Crystal  Method  Remark  Activation energy for diffusion along [001] (including any defect formation energy) [eV]
grain boundary diffusion of Ir along the Σ5 (310)[001] symmetric tilt grain boundary in fcc Rh  r2SCAN  this method missed its lab check  1.54